hybrid DFT (HSE06) run on Li₄IrO₄(110) [I4/m], 10.1 Å slab (remark: not the ground state; doubtful: two programs disagree under PBEsol) finished: computed band gap Eg = 2.06 eV